DFT results

crystal  case  method  remark  mean internuclear distance r of the bonds taking part in the stretch [Å]
otherwise hydrogen-covered silicon (110) face  band of the Si-H stretch of SiH bonded to three Si (one mode per cell) at the reacting site before the step SiH2Cl2(g) → SiHCl2* + H* (at two bonded surface atoms (bare Ge and bare Ge)), lateral cell size 1.3 nm²  DFT (PBEsol)  -  1.510
α-cristobalite SiO2(101) with 4.9 single silanols per nm²  band of the symmetric Si-C stretch of CH3 bonded to Si (mixed with the Si-N stretch of N bonded to two C and Si; one mode per cell) at the reacting site after the step O-H* + SiMe2(NMe2)2 → O-SiMe2(NMe2)* + HNMe2, 1.6 nm² cell  rev-vdW-DF2  the product may have lower forms  1.863